DFT results

According to rev-vdW-DF2, TlTeS in P1 has a transverse elastic wave velocity in the polycrystal of 1.301 km s⁻¹ and a θD^el of 137.4 K.
According to MACE-MPA-0 (machine-learned potential), the cesium potassium rubidium telluride Cs4K3RbTe4 in P-43m has a transverse elastic wave velocity in the polycrystal of 1.003 km s⁻¹ and a θD^el of 89.28 K.
At the PBEsol level, the calcium cadmium copper oxide Ca4CdCuO6 in C2/m shows a transverse elastic wave velocity in the polycrystal of 3.287 km s⁻¹ and a θD^el of 464.1 K.
At the PET-OMat-S (machine-learned potential) level, Ge2Nb4GaSiSb4 in I-42m shows a transverse elastic wave velocity in the polycrystal of 3.021 km s⁻¹ and a θD^el of 372.4 K.
According to PBEsol, KLiSe4TaTl in I222 has a transverse elastic wave velocity in the polycrystal of 1.308 km s⁻¹ and a θD^el of 145.6 K.
According to PBEsol, CdCsF6RbZn in F-43m has a transverse elastic wave velocity in the polycrystal of 2.378 km s⁻¹ and a θD^el of 315.8 K.
At the PBEsol level, Ti3TaN2 in Imm2 shows a transverse elastic wave velocity in the polycrystal of 3.422 km s⁻¹ and a θD^el of 490.5 K.
According to PBEsol, AgSSeY in P21 has a transverse elastic wave velocity in the polycrystal of 2.304 km s⁻¹ and a θD^el of 272.4 K.
At the PET-MAD-S 1.6 (machine-learned potential) level, the silver copper gold antimonide Ag4CuAu3Sb4 in I-42m shows a transverse elastic wave velocity in the polycrystal of 1.108 km s⁻¹ and a θD^el of 135.8 K.
At the PBEsol level, intermetallic NbRuPtPd in Pmmm shows a transverse elastic wave velocity in the polycrystal of 3.164 km s⁻¹ and a θD^el of 427.7 K.
At the PET-MAD-S 1.6 (machine-learned potential) level, AuCuGe2La2Zn4 in Amm2 shows a transverse elastic wave velocity in the polycrystal of 2.003 km s⁻¹ and a θD^el of 248.9 K.
At the HSE06 level, BaSe2Te in Cc (remark: doubtful: it relaxed to a cell whose proportions differ from the given one's by over 8%) shows a transverse elastic wave velocity in the polycrystal of 1.321 km s⁻¹ and a θD^el of 130.3 K.
According to optB88-vdW, Hg2LiS2Se2Tl in C2 has a transverse elastic wave velocity in the polycrystal of 1.352 km s⁻¹ and a θD^el of 150.0 K.
At the SevenNet-l3i5 (machine-learned potential) level, the lead tantalum niobium oxide PbTaNbO6 in Cm shows a transverse elastic wave velocity in the polycrystal of 2.425 km s⁻¹ and a θD^el of 324.1 K.
According to PBEsol, Si6Sn2CGe3 in Fmm2 has a transverse elastic wave velocity in the polycrystal of 3.054 km s⁻¹ and a θD^el of 364.6 K.
According to r2SCAN, intermetallic VRuIrPt in Pmmm has a transverse elastic wave velocity in the polycrystal of 3.556 km s⁻¹ and a θD^el of 488.2 K.